Computed values

* RbMgAgTe2 [I-4m2, No. 119], uniaxially strained by +0.5% along [001]: GGA-PBEsol total energy per atom referenced to zero strain 0.073 meV/atom, σ_uniaxial (tensile > 0) 0.151 GPa